Calculated properties

Crystal; Symmetry; Case; Theory; Remark; Result
amorphous indium gallium zinc oxide with an atomic ratio of In:Ga:Zn = 1:3:6; -; "O atom (bonded to 1 Ga and 3 Zn; 3.84 Å from the defect) at an O vacancy holding two H (charge 0; as two H on metals; the missing O was bonded to 4 Zn; nearest metals Zn at 1.8 Å, Zn at 2.1 Å, Zn at 2.4 Å, Zn at 2.8 Å and Ga at 3.4 Å)"; r²SCAN; "such values missed their lab check; a learned potential made the glass"; "¹⁷O quadrupolar coupling constant C_Q 3.01 MHz; EFG tensor asymmetry 0.71"
solid Os(C17H29)(CO)2H (C17H29 has SMILES CC(C)c1c[c-](C(C)C)c(C(C)C)c1C(C)C); -; hypothetical molecular crystal isostructural with the Ru analogue, space group C2/c, 4 f.u. per primitive cell, ordered approximation to a disordered crystal; rev-vdW-DF2; this method missed its lab check on differences between like compounds; zero-point energy difference (gas − solid) -3.4 kJ mol⁻¹
a-InGaZnO4 (low density, 4.75 g/cc); -; "Zn atom (bonded to 4 O; 3.73 Å from the defect) at interstitial H (charge +1; as a hydroxyl; nearest metals Ga at 2.4 Å, Zn at 2.6 Å, In at 2.7 Å, Ga at 3.2 Å and Zn at 3.3 Å)"; LAK on r²SCAN geometries; "such values missed their lab check; a learned potential made the glass; includes a lasting rearrangement of the glass"; QCC C_Q for Zn-67 -14.1 MHz
bare (111)-oriented copper surface; -; "Si atom (in a molecule with no bond to the surface; bonded to C and 3 Cl) of intact adsorbed Si(nPr)Cl3, coverage 1.14 × 10¹⁴ cm⁻²"; r²SCAN ΔSCF on r²SCAN+rVV10 geometries; "its lab check passed, but had no case like this; at best metastable, as a reacted form is lower; a charge-transfer final state, so the main line may lie higher"; Si 2p3/2 BE (vs. EF, one-point calibration to experiment) 102.96 eV
AlAs; F-43m; Cu_Al substitutional defect at a 30° Shockley partial with Al core, Burgers vector 1/6⟨112⟩, line along ⟨110⟩, glide plane (111), core structure: glide set, with its core atoms paired along the line, one defect per 16.1 Å of line; r²SCAN; -; "shortest interatomic distance to Cu at the core in charge state 0 2.31 Å; net atomic charge of Cu at the dislocation core from Löwdin population analysis, charge state 0 0.73 e; distance from the dislocation core center to the most stable site, q = 0 0.6 Å; excess Voronoi volume of its most stable site in the clean dislocation core, for charge state 0 1.9 %"
cyclo[C(CH2CH3)(O)CHCHCHCH]* + * → cyclo[C(CH2CH3)(O)CHCCHCH]* + H* over Ir(100); -; -; rev-vdW-DF2; this method missed its lab check; activation energy (Ea) relative to the adsorbed reactant state 0.88 eV
antipolar orthorhombic (Pbca) HfO2 with N on 3.12% of the anion sites and compensating vacancies on 1.56% of the O sites; -; clamped to the polar phase's (001) plane at -2% biaxial strain, in its own lowest orientation, Hf32O61N2 cell; r²SCAN+rVV10; -; "ECN of Hf 6.7; average bond length of Hf 2.132 Å; ECN of O 3.4; average bond length of O 2.130 Å; ECN of N 3.8; average bond length of N 2.115 Å"
H-terminated Si(110) (apart from the reaction site); -; band of the Si-H stretch of SiH bonded to three Si (2 modes per cell) beside the reacting site before the step Ge2H6(g) → GeH3* + GeH3* (at two bonded surface atoms (bare Ge and bare Ge)), in-plane cell area of 1.3 nm²; rev-vdW-DF2; -; mean bond distance of the stretching bonds 1.509 Å
cubic Sc2O3; Ia-3; Ru on Sc's site, on the 8a site with 6 O neighbours at a mean 2.12 Å; r²SCAN with HSE06 band edges; -; "ZPL for capture of a valence-band hole (initial charge state 0) 2.91 eV; Franck-Condon shift dFC for capture of a hole by a center of charge 0 0.82 eV; average phonon energy for hole capture in charge state 0 74 meV; lower bound on the electron–phonon coupling strength (Huang–Rhys S) for hole capture at defect charge 0 11.2; classical barrier height Eb for nonradiative h⁺ capture at q = 0 1.33 eV; PL band width W(300 K) for hole capture by the 0 state 0.61 eV"
defective anatase TiO2 (16 f.u. cell, 2 Ti → W, 1 Ti vacancy); -; relaxed to zero stress, lowest-energy configuration sampled, SG C2, axes as in ideal anatase, a ≤ b; DFT-LDA; the same calculation in r2SCAN+rVV10 missed its lab check; "soft-mode frequency along the a axis 218 cm^-1; soft-mode frequency along the b axis 218 cm^-1; soft-mode wavenumber along c 337 cm^-1; ratio of the soft-mode dielectric strength to the ionic permittivity along a 0.08; ratio of the soft-mode dielectric strength to the ionic permittivity along b 0.08; relative contribution of the soft mode to the lattice dielectric constant along c 0.50"
amorphous indium gallium zinc oxide with an atomic ratio of In:Ga:Zn = 1:3:2; -; "O atom (bonded to 2 In and 1 Ga; 2.58 Å from the defect) at an O vacancy holding one H (charge -1; as H on metal; the missing O was bonded to 2 Ga and 1 Zn; nearest metals Ga at 1.6 Å, Zn at 1.7 Å, Ga at 1.9 Å, Ga at 2.9 Å and Zn at 3.4 Å)"; HSE06 on r²SCAN geometries; "such values missed their lab check; a learned potential made the glass; it may ionize in a larger cell; metals trap two of the electrons, and in HSE06 such forms are almost never as stable as charge +1"; ¹⁷O quadrupolar coupling constant C_Q 4.43 MHz
short-circuited WSi2(001)/HfO2(001)/WSi2(001) capacitor with a ferroelectric Pca2_1 film and Si-terminated electrodes; -; 8 cation planes thick, tetragonal WSi2 strained to fit the film, abrupt single-domain model, polarization counted from cubic fluorite, polarized from bottom to top, with one O moved from the film's outermost layer into the electrode at the top interface, one per 52 Å², neutral cell; RPBE on r²SCAN+rVV10 geometries; the same calculation in r2SCAN+rVV10 missed its lab check; net energy of relocating that O atom into the electrode 4.51 eV
wurtzite ZnO; P63mc; Os on Zn's site, charge +3, spin 1/2, about Cs symmetry; HSE; -; "combined contribution of all oxygen atoms to the net spin magnetisation 0.27 electrons; combined contribution of all osmium atoms to the net spin magnetisation 0.70 electrons; combined contribution of all zinc atoms to the net spin magnetisation 0.03 electrons"
Ge(100)-p(2×2) with tilted dimers and no adsorbates; -; "reaction Ti(NMe2)3* → Ti(NMe2)2* + NMe2* (further dissociation; following Ti(NMe2)4 → Ti(NMe2)3* + NMe2*; the grafted Ti is bonded to one Ge of the surface), A = 1.28 nm² per surface cell"; r²SCAN+rVV10; "not checked against measurements; the reference surface isn't in its lowest form"; "activation energy barrier (Ea) 3.10 eV; Ea,rev 0.07 eV"
NbAl3; I4/mmm; vacancy-mediated migration of rhodium, on the Al sublattice, in a pair with one Al vacancy; RPBE on r²SCAN geometries; not checked against measurements; binding energy of the solute–vacancy pair (positive values mean binding) -0.24 eV
the gas-phase reaction ReMe(CO)5 → Re(CO)5 + Me; -; -; a collision-limit estimate on ωB97M(2)//PBE0-D3(BJ); not checked against measurements; "upper bound on log10(k∞/s⁻¹) at 200 °C -9.6; upper bound on log10(k∞/s⁻¹) at 300 °C -4.8; upper bound on log10(k∞/s⁻¹) at 400 °C -1.4"
amorphous indium gallium zinc oxide with an atomic ratio of In:Ga:Zn = 5:1:3; -; "In atom (bonded to 5 O; to 4 O without the defect; 3.64 Å from the defect) at an O vacancy holding one H (charge +1; as H on metal; the missing O was bonded to 4 In; nearest metals In at 2.0 Å, In at 2.0 Å, In at 2.3 Å, In at 3.6 Å and In at 3.6 Å)"; HSE06 on r²SCAN geometries; "such values missed their lab check, which had only other elements; a learned potential made the glass"; ¹¹⁵In quadrupolar coupling constant C_Q 233 MHz
SiO2 on the (0001) and (000-1) surfaces of 4H-SiC; -; "Si atom (bonded to 3 O at 1.64 to 1.67 Å and 1 Si at 2.63 Å; 1.3 Å from the defect's centre; 3.6 Å into the amorphous SiO2 from the interface at the C face (000-1) of 4H-SiC) at an O vacancy (charge 0; 2.5 Å into the amorphous SiO2 from the interface at the C face (000-1) of 4H-SiC) in a stack"; PBEsol ΔSCF on HSE06 geometries; "atoms' shifts narrowly missed their lab check; one small model of the interface; the frozen core made Si's shifts 12% too large in test molecules"; "Si 2p core-level shift (CLS) referenced to the same atom in the defect-free cell -0.81 eV; initial-state contribution to the Si 2p core-level shift relative to the same atom without the defect 0.00 eV; screening part of the defect-induced Si 2p core-level shift (same atom, with vs. without the defect) -0.81 eV"
amorphous indium gallium zinc oxide with an atomic ratio of In:Ga:Zn = 1:1:2; -; "O atom (bonded to 1 Ga and 2 Zn; to 1 Ga and 3 Zn without the defect; 1.80 Å from the defect) at an O vacancy holding two H (charge +2; as one H on metal and a hydroxyl; the missing O was bonded to 2 In and 2 Zn; nearest metals Zn at 1.9 Å, In at 2.2 Å, In at 2.5 Å, Zn at 2.6 Å and Ga at 3.3 Å)"; r²SCAN; "such values missed their lab check; a learned potential made the glass"; "¹⁷O quadrupolar coupling constant C_Q 4.34 MHz; EFG tensor asymmetry 0.34"
bare Co(0001) facet; -; "reaction AlMe2* → AlMe* + Me* (further dissociation; following AlMe3 → AlMe2* + Me*; the grafted Al is bonded to three Co of the surface), A = 0.84 nm² per surface cell"; r²SCAN+rVV10; not checked against measurements; "E_rxn -0.45 eV; E_rxn to the product, at the best site located -0.55 eV"
interstitial H in amorphous In-Ga-Sn-Zn oxide (In:Ga:Sn:Zn = 2:1:1:2); -; mean over sites; HISS; "a learned potential made the glass; not checked against measurements; some of its traps are shallow in r2SCAN, and may ionise in a larger cell"; "trap depth Ec − Et (+/−) -0.53 eV; thermodynamic transition level ε(+1/-1) measured downwards from the CBM, after any downhill hop in each charge state -0.54 eV"
NbAs; I4_1md; free-standing (001) nanofilm (thickness 2.95 nm), 20-atomic-layer slab, asymmetrically terminated with niobium on top, at 300 K, conduction along the high-conductance in-plane <100> axis; RPBE on rescaled r²SCAN geometries; not checked against measurements; "width-normalised ballistic conductance for a chemical potential shift of -0.2 eV 11.9 G₀/nm; width-normalised ballistic conductance for a chemical potential shift of -0.1 eV 9.48 G₀/nm; width-normalised ballistic conductance for a chemical potential shift of +0.1 eV 6.13 G₀/nm; width-normalised ballistic conductance for a chemical potential shift of +0.2 eV 6.30 G₀/nm"
Ta4N3; I4/mmm; Ru migration by the interstitial mechanism, vacancy-ordered rock-salt structure; r²SCAN; -; "q_Bader(Ru) at the transition state -1.41 e; local magnetic moment on Ru in the transition state 0 μB; V_rel (saddle point) 22.5 Å³; shortest Ru–Ta separation in the transition-state geometry 2.32 Å; shortest Ru–N separation in the transition-state geometry 2.86 Å"
Si dangling bond (backed by three Si) with added H near the interface of SiO2 on Si0.75Ge0.25(001) strained to Si; -; 0.8 angstroms inside the Si0.75Ge0.25 from interface 2; HSE; "one site in one model; a lower structure may be missing; this method missed its lab check"; "hydrogen binding energy (positive when bound, relative to the free atom) for a charge-conserving reaction at q = 0 3.36 eV; energy released on binding a free H atom when EF lies at the top of the Si0.75Ge0.25 valence band 3.36 eV; E_bind(H) (isolated-atom reference, exothermic positive, EF at midgap of Si0.75Ge0.25) 3.36 eV; energy released on binding a free H atom with the Fermi level at the bottom of the Si0.75Ge0.25 conduction band 3.12 eV"